Task: estimate the Boltzmann equation in r2SCAN result for YWN2 (space group Pnma) (remark: without scattering by electrons; metallic, and in good metals electrons carry most of the heat; the lattice part leaves out scattering by electrons, so may be too high).
Answer: κL,max/κL,min (r2SCAN, 300 K) 2.04, lattice thermal conductivity along the least conductive direction at 300 K (r2SCAN) 16.97 W m-1 K-1 and direction-averaged lattice contribution to the thermal conductivity at 300 K from Boltzmann transport theory at the r2SCAN level 23.14 W m-1 K-1

Q: What does Boltzmann equation in r2SCAN give for GaAl7N8 (space group Cm)?
A: The κL,max/κL,min (r2SCAN, 300 K) is 1.18, the lattice thermal conductivity along the least conductive direction at 300 K (r2SCAN) is 124.74 W m-1 K-1, the mean relative phonon linewidth at 300 K (r2SCAN) is 0.2 % and the direction-averaged lattice contribution to the thermal conductivity at 300 K from Boltzmann transport theory at the r2SCAN level is 139.08 W m-1 K-1.